r2SCAN gives interstitial W in ZrO2 (Pca21) (remark: this charge state isn't settled) a distance from the W atom to its nearest neighbour, O (charge +6) of 1.86 Å, a distance from the W atom to its nearest neighbour, O (charge +5) of 1.86 Å, a distance from the W atom to its nearest neighbour, O (charge +4) of 1.93 Å, a distance from the W atom to its nearest neighbour, O (charge +2) of 2.05 Å, a distance from the W atom to its nearest neighbour, O (charge +1) of 2.08 Å and a distance from the W atom to its nearest neighbour, O (charge 0) of 2.08 Å.